Simulation summary

gaseous (CH3)2NCH2CH2CH
functional: ωB97M-V//ωB97X-D3(BJ)
remark: not checked against measurements; a ground state's spin is unsure
AEA: 0.66 eV

gaseous AlH2(nBu), name: butyldihydridoaluminium
functional: ωB97M-V//ωB97X-D3(BJ)
remark: not checked against measurements
AEA: 0.09 eV
anion vertical electron detachment energy (VEDE): 0.79 eV

gaseous AlMeCl2, name: dichloro(methyl)aluminium
functional: ωB97M-V//ωB97X-D3(BJ)
remark: not checked against measurements
AEA: 0.69 eV
anion vertical electron detachment energy (VEDE): 1.78 eV

gaseous Hthd, name: 2,2,6,6-tetramethyl-3,5-heptanedione (enol)
functional: r2SCAN-D4//ωB97X-D3(BJ)
remark: this method's mean absolute error is over its lab check's limit; more diffuse functions might bind the anion more; the ion is at best metastable; a dipole-bound anion wouldn't show in this basis
AEA: 0.20 eV